Formula	Symmetry	Case	Functional	Remark	Electronic density of states near the Fermi level (within about 0.4 eV) [states/eV per atom]
HfC	I4/mmm	Vac<sub>Hf</sub><sup>0</sup> center, under +1% of biaxial strain in the (001) plane, 32-atom cell	optB86b-vdW	-	0.250
TaSiC2	P3m1	neutral C-on-Si antisite (site 1 of 2), under +1.5% of biaxial strain in the (0001) plane (on the ordered crystal's own axes), 32-atom cell	DFT (PBE)	-	0.285
GaInNAs	Pmm2	Si<sub>As</sub> center, under -2% of biaxial strain in the (100) plane (on the ordered crystal's own axes), 25% Si	PBE+D3(BJ)	-	0.169
Cd<sub>2</sub>SbAuTe<sub>5</sub>	P3m1	-	r2SCAN meta-GGA	-	0.424
AuTlP<sub>2</sub>	R3m	Au<sub>P</sub><sup>0</sup> center (next to 1 Au and 3 Tl), 28-atom cell	r²SCAN+rVV10	-	0.479
WNbSe<sub>4</sub>	P-6m2	-	rev-vdW-DF2	-	0.429
MoNbSSe<sub>3</sub>	P3m1	Cl<sub>S</sub> center (next to 3 Nb), 1 in 6	GFN1-xTB (tight binding)	doubtful: it relaxed to a cell whose proportions differ from the given one's by over 8%	0.482
VTaC<sub>2</sub>	R-3m	-	optB86b-vdW	-	0.423